interstitial O in a stack of amorphous HfO2 between TiN(001) electrodes with 5.2 more O per nm², 1.8 Å from the electrode's outer plane at interface 2, 8.6×10¹³ per cm²; LAK (remark: one site in one model; the defect moves or rebonds away from this site; includes a wider rearrangement of the stack; not checked against measurements); defect formation energy at the electrode Fermi level, referenced to O2 molecules: -1.62 eV